r²SCAN run on W₅Si₃ (#140), Si_W-V_W pair (remark: not checked against measurements) finished: binding energy of the complex (W vacancy and Si on W's site, isolated defects minus complex) = -0.44 eV
r²SCAN+rVV10 run on clean phosphorus-terminated silicon (001) surface, 2×1, neutral Ge atom on Si's site, 2.36 nm² surface cell (remark: this method missed its lab check) finished: segregation energy to the 2nd atomic layer from the 9th (negative = energetically favored) = 0.03 eV, E_seg, 9th → 3rd layer, between dimer rows (negative if favorable) = -0.07 eV, segregation energy from layer 9 to layer 3 (beneath a dimer row), negative if favorable = 0.07 eV, energy of the atom in the fourth layer between the dimer rows relative to the ninth layer = -0.06 eV, ΔE(9→4) under a dimer row, negative when favorable = 0.05 eV, E_seg, 9th → 6th layer (negative if favorable) = 0.00 eV
TASK run on vacant O site near the interface of orthorhombic-phase Hf₀.₅Zr₀.₅O₂(100) on amorphous SiO₂, layer: amorphous SiO₂, distance from interface 2: 3.3 Å, bonded atoms: 2 Si (remark: one site in one model; a metastable level in HSE06; the same calculation in HSE06 missed its lab check) finished: (+2/+1) charge transition level above the VBM of orthorhombic Hf₀.₅Zr₀.₅O₂ = 1.38 eV, (+1/0) charge transition level above the VBM of orthorhombic Hf₀.₅Zr₀.₅O₂ = 0.32 eV
r²SCAN + T-matrix and Boltzmann transport run on 3C-SiC, V_C, charge state +2, free-carrier scattering neglected, defect concentration 1 × 10²⁰ cm⁻³, T = 300 K, RTA (remark: this method missed its lab check on dopants that give free carriers; the defect's scattering is probably a little low; may not be converged in the phonon mesh; a lower structure may have been missed; this charge state may not be the stable one) finished: frequency below which phonons contribute 50% of κ_L = 2.1 THz, phonon mean free path ℓ at which the normalised accumulated κ is 50% = 2600 nm
optB88-vdW//rev-vdW-DF2 run on CH₃C(CH)NCCH* dissociation to CH₃C(C)NCCH* + H* on the CoSi(100) surface exposing both Co and Si (remark: not checked against measurements) finished: ΔE_rxn (species adsorbed separately) = 0.67 eV
r²SCAN-D4//PBE0-D3(BJ) run on gas-phase reaction Ir(acac)(cod) → Ir(cyclo[CH2CH2CHCHCH2CHCHCH])(acac) + H, acac: acetylacetonate, cod: 1,5-cyclooctadiene (remark: not checked against measurements) finished: enthalpy change for the reaction at 298 K = 357.4 kJ/mol
B2GP-PLYP-D3(BJ)//ωB97X-D3(BJ) run on vapor-phase elimination of atomic Cl from SnH₂Cl₂ to give SnH₂Cl (remark: not checked against measurements) finished: bond dissociation energy at 0 K = 3.86 eV
rev-vdW-DF2 run on overlayer of CO on the N-terminated (101̄1) surface of ε-TaN, surface cell area 1.12 nm² (remark: not checked against measurements; at best metastable in rev-vdW-DF2; lies above a mixture of thinner and denser layers in rev-vdW-DF2) finished: mean adsorption energy (per adsorbate, negative for favorable adsorption) at a surface density of 11.6 nm⁻² = -1.05 eV, mean adsorption energy (per adsorbate, negative for favorable adsorption) at a surface density of 12.5 nm⁻² = -0.95 eV
r²SCAN run on ordered Ga₀.₁₂₅Al₀.₈₇₅N (#8), substitutional Mg impurity at the Al site (Mg_Al), ordered alloy, Wyckoff position 2a, coordinated by 4 N at an average distance of 1.90 Å finished: N_unpaired (q = 0) = 1, N_unpaired (q = -1) = 0.0
r²SCAN-D4//ωB97X-D3(BJ) run on gaseous FeCp(OH), name: (cyclopentadienyl)(hydroxo)iron (remark: not checked against measurements; a ground state's spin is unsure) finished: first adiabatic ionization energy = 7.47 eV
r²SCAN with spin–orbit coupling run on ordered Mg₀.₇₅Hg₀.₂₅ (#194), DFT-r2SCAN optimised crystal structure finished: G/A (ballistic) across (0001) = 0.324 ×10¹⁵ S/m², G/A (ballistic) across (101̄0) = 0.375 ×10¹⁵ S/m², G/A (ballistic) across (112̄0) = 0.377 ×10¹⁵ S/m², G/A (ballistic) across (101̄1) = 0.361 ×10¹⁵ S/m²
ωB97M-V//ωB97X-D3(BJ) run on gaseous CHF2CF (remark: not checked against measurements) finished: AEA = 1.45 eV
CCSD(T)//ωB97X-D3(BJ) run on gas-phase EI fragmentation SF₃Br + e⁻ → [SF₂Br]⁺ + F + 2e⁻ (remark: not checked against measurements) finished: thermochemical onset at 0 K = 11.69 eV
r²SCAN+rVV10 run on epitaxial Re strained to the in-plane lattice of Pd(110) (remark: this method missed its lab check on wetting; the program warned about an electronic state; the slab's magnetism may be an artefact) finished: wetting energy per atom for monolayer 1 (relative to unstrained bulk metal, negative if wetting is favorable) = 1.63 eV, incremental formation energy per atom of layer 2 vs. unstrained bulk metal = -0.36 eV, incremental formation energy per atom of layer 3 vs. unstrained bulk metal = -0.10 eV, Δγ for the first monolayer, bulk-metal reference = 2.44 J/m², −E_ads per atom for the first monolayer, relative to free atoms (positive = bound) = 6.33 eV, energy cost per atom of placing the first monolayer in the second layer, with the substrate's top layer above it = -1.05 eV
B2GP-PLYP-D3(BJ)//ωB97X-D3(BJ) run on gas-phase ion-pair formation e⁻ + AsH2(SMe) → AsH(SMe)⁺ + H⁻ + e⁻ (remark: not checked against measurements) finished: thermochemical onset at 0 K = 9.78 eV
LDA on r²SCAN+rVV10 geometries run on a shorted capacitor of tetragonal (P4mm) BaTiO3 (001) between Ir-ended IrAl(001) electrodes, 17 cation planes thick, ending in BaO, CsCl-type IrAl strained to fit the film, abrupt single-domain model (remark: the same calculation in HSE06 missed its lab check; the electrode is strained by up to 6.2%; carriers spilled into the film in r2SCAN+rVV10, so barriers and fields reflect a pinned band edge, not the interface) finished: electron injection barrier at the electrode from which the polarization points away = -0.31 eV, n-type SBH (polarization into the interface) = 0.45 eV, p-type Schottky barrier with polarisation pointing away from the interface = 2.10 eV, φ_Bp at the interface where P points from the film into the electrode = 1.34 eV